{"compound": "Ga dangling bond (backed by three N) with Si in place of the Ga near the interface of Si3N4 on the polar faces of GaN", "system": "in the GaN, 0.6 Å away from interface 1 with Si3N4, gallium face (0001)", "method": "HISS", "remark": "one site in one model; the same calculation in HSE06 missed its lab check", "(+1/0) charge transition level above the VBM of GaN [eV]": 2.92}
{"compound": "Ga vacancy near the interface of Al2O3 on GaN(0001)", "system": "depth 4.2 Å in GaN, interface 2 = N-polar (000-1) GaN meeting Al2O3, 4 N nearest neighbours", "method": "HISS", "remark": "one site in one model; the defect moves or rebonds away from this site; includes a wider rearrangement of the stack; not converged with the cell's size; an unsure charge correction; the same calculation in HSE06 missed its lab check", "(+4/+3) charge transition level above the VBM of GaN [eV]": 0.47}
{"compound": "Ga dangling bond (backed by three N) with Si in place of the Ga near the interface of SiO2 on the polar faces of GaN", "system": "in the GaN, 0.6 Å away from interface 1 with SiO2, gallium face (0001)", "method": "HISS", "remark": "one site in one model; the same calculation in HSE06 missed its lab check", "(+2/+1) charge transition level above the VBM of GaN [eV]": 2.32, "(+1/0) charge transition level above the VBM of GaN [eV]": 3.30}